DFT results

With HSE06 hybrid DFT, we obtain for In₂PdSr (Cmcm) (relaxed using the r2SCAN functional, a the shortest axis and b the longest) a G/A (ballistic) across (111) of 0.401 ×10¹⁵ S/m².
With scalar-relativistic r2SCAN, we obtain for an isolated pair of neutral Ca and Au atoms (lowest electronic state found, positive if the Au end is positive) a dipole moment at a separation of 2.2 Å of -1.13 D.
Calculations on amorphous indium gallium zinc oxide (In:Ga:Zn = 2:1:1 in atomic ratio) with interstitial hydrogen (171-atom model no. 8) with HISS (remark: a learned potential made the glass; not checked against measurements) yield an energy below the CB edge at which the formation energies of the most stable +1 site and the most stable -1 site cross (hydride only for charge -1) of -0.85 eV and a trap depth below EC of the (+1/-1) level, with the energetically preferred site taken for each charge of -0.44 eV.
Calculations on w-BeO:Mg with Mg at 16.7% of cation sites (stress-free, Be₄₀Mg₈O₄₈ SQS supercell, one configuration, monodomain) with r2SCAN+rVV10 yield a clamped-ion e33 of -0.47 C/m2, an e33^int of 1.48 C/m2 and a clamped-ion elastic constant C33 of 452 GPa.
With HSE06 on r2SCAN geometries, we obtain for an In atom (bonded to 6 O; 3.84 Å from the defect) at an O vacancy holding one H (charge +1; as H on metal; the missing O was bonded to 1 In and 3 Ga; nearest metals Ga at 2.0 Å, Ga at 2.3 Å, Ga at 2.4 Å, In at 2.5 Å and Ga at 3.7 Å) in InGaZnO₄ in the amorphous phase (remark: such values missed their lab check, which had only other elements; a learned potential made the glass) a QCC C_Q for In-115 of -197 MHz.
Calculations on the Cr–Ir pair (neutral atoms, isolated) (lowest-energy electronic solution found, vs. two non-interacting atoms) with scalar-relativistic PBE0 (remark: not checked against measurements) yield a potential energy of interaction with the atoms 0.7 Å apart of 700.8 eV, a potential energy of interaction with the atoms 0.8 Å apart of 395.1 eV and a potential energy of interaction with the atoms 0.9 Å apart of 229.3 eV.
With B2GP-PLYP-D3(BJ)//ωB97X-D3(BJ), we obtain for the gas-phase dissociation InMe2(OSiH3) → InMe2 + SiH3O (remark: not checked against measurements) an energy required to break the bond at T = 0 K of 4.37 eV.
Calculations on the reaction SiCH3* + H* → CH4* + Si* on Si-terminated tetragonal MoSi2(112) with optB88-vdW//rev-vdW-DF2 (remark: the same calculation in rev-vdW-DF2 missed its lab check; the surface itself rearranges) yield a barrier height from the separately adsorbed reactants of 2.24 eV.